Calculations on orthorhombic KZnAlF6 (Pnma) with r2SCAN meta-GGA yield a theoretical energy gap of 5.90 eV.

With HSE06 hybrid DFT, we obtain for triclinic Ba2(O2)F6 (P-1) a theoretical energy gap of 2.31 eV.

Calculations on Ho4B6O15 (C2/c) with HSE06 hybrid DFT (remark: 4f levels left out) yield a theoretical energy gap of 7.31 eV.

With HSE06 hybrid DFT, we obtain for monoclinic AgSbSO2F6 (P2_1/c) a theoretical energy gap of 4.29 eV.

With r2SCAN meta-GGA, we obtain for Fe3Ge2 (R-3m) a theoretical energy gap of 0.00 eV.

Calculations on trigonal CaZn2(BO3)2 (P-3) with HSE06 hybrid DFT yield a theoretical energy gap of 5.18 eV.

Calculations on Cs2TeO3 (P321) with HSE06 hybrid DFT yield a theoretical energy gap of 4.69 eV.

With HSE06 hybrid DFT, we obtain for PbGaTaO5 (C2/c) a theoretical energy gap of 4.00 eV.